First-principles data

| crystal | space group | case | theory | remark | CBM effective mass [mₑ] |
|---|---|---|---|---|---|
| Li2PbMgP2O8 | P-3 | +1.6% uniaxial strain along [11-20] | GGA-PBE | doubtful | 0.72 |
| LaYAl₂O₆ | I-42m | - | BLYP | - | 0.68 |
| LuYSc2O6 | Imm2 | - | GGA-PBEsol | - | 0.58 |
| BaLi₂S₂ | P-3m1 | - | GGA-PBEsol | - | 0.65 |